Calculated properties

We ran DFT (r2SCAN) on a neutral molybdenum vacancy defect (next to 8 Mo) in Ta3Mo5 (Im-3m, no. 229) (supercell size: 32 atoms) and found that its average outward breathing displacement of the defect's nearest neighbours is -0.011 Å and its max. displacement of host atoms is 0.011 Å. We ran DFT (r2SCAN) on a neutral hafnium vacancy defect in ScHfPt4Si2 (Amm2, no. 38) (supercell size: 32 atoms) and found that its average outward breathing displacement of the defect's nearest neighbours is -0.013 Å and its max. displacement of host atoms is 0.309 Å. When a neutral selenium vacancy defect (site 2 of 5) in Cd3Zn3SSe5 (P1, no. 1) (supercell size: 24 atoms) is calculated with hybrid DFT (HSE06), the average outward breathing displacement of the defect's nearest neighbours is -0.107 Å and the max. displacement of host atoms is 0.852 Å. When a neutral cobalt-on-lithium antisite defect in LiCo2O4 (Fd-3m, no. 227) (supercell size: 28 atoms) is calculated with DFT (r2SCAN), the average outward breathing displacement of the defect's nearest neighbours is -0.017 Å and the max. displacement of host atoms is 0.027 Å. When a neutral Si-on-Ru antisite (7-fold site) in Ru3Co4Ge2Si2 (P3m1) (33-atom cell) is calculated with DFT (PBEsol), the average outward breathing displacement of the defect's nearest neighbours is -0.050 Å and the max. displacement of host atoms is 0.267 Å. We ran DFT (r2SCAN) on a neutral scandium-on-gallium antisite defect in ScRu2Ga2 (P4/mbm, no. 127) (supercell size: 30 atoms) (remark: doubtful: the cell's symmetry or starting geometry may have kept it from a lower structure) and found that its average outward breathing displacement of the defect's nearest neighbours is 0.063 Å and its max. displacement of host atoms is 0.184 Å. When a neutral nickel-on-germanium antisite defect in NiIn2GeO6 (R3, no. 146) (supercell size: 40 atoms) is calculated with hybrid DFT (HSE06), the average outward breathing displacement of the defect's nearest neighbours is -0.016 Å and the max. displacement of host atoms is 0.025 Å. We ran DFT (r2SCAN) on a neutral tungsten vacancy defect in WIr7 (Fm-3m, no. 225) (supercell size: 32 atoms) and found that its average outward breathing displacement of the defect's nearest neighbours is 0.013 Å and its max. displacement of host atoms is 0.013 Å.